CdNiCs6O2 in P-6m2, hexagonal, (10-10) biaxial strain, ε = -1.5% | DFT (PBEsol) (remark: doubtful: the cells may be in different spin or electronic states, so their differences needn't come from the stated change) | maximum site-projected spin moment: 1.008 Bohr magnetons
MnBr2 in C2/m, monoclinic, [010]–[001] shear strain: +4.5% | LDA (VWN) | maximum site-projected spin moment: 4.370 Bohr magnetons; vs experiment: unstrained MnBr2 (CdI2 type, P-3m1): ordered moment 5 μB (for Mn)
AgCo7O8 in R-3m, +3% uniaxial strain along [0001], other dimensions held | DFT (PBE) | maximum site-projected spin moment: 2.446 Bohr magnetons | total energy per atom referenced to zero strain: 5.667 meV atom⁻¹ | tension-positive uniaxial stress: 6.263 GPa
V2FeO5 in Cmcm, orthorhombic | PBE+U | maximum site-projected spin moment: 3.720 Bohr magnetons
FeInO3 in R32, at 4 GPa | r2SCAN meta-GGA | maximum site-projected spin moment: 3.807 Bohr magnetons
In4FeMnO8 in F-43m, cubic, (001) biaxial strain, ε = +1% | DFT (PBEsol) (remark: not the ground state) | maximum site-projected spin moment: 4.392 Bohr magnetons | total energy per atom referenced to zero strain: 1.307 meV atom⁻¹ | mean in-plane stress (negative in compression): 1.730 GPa
GdLaO2S in P3m1, trigonal, +1.5% [11-20] uniaxial strain | DFT (PBE) | maximum site-projected spin moment: 6.773 Bohr magnetons | total energy per atom referenced to zero strain: 1.494 meV atom⁻¹ | tension-positive uniaxial stress: 1.801 GPa
NiCoRh5B3 in Cm, monoclinic | DFT (PBE) | maximum site-projected spin moment: 1.380 Bohr magnetons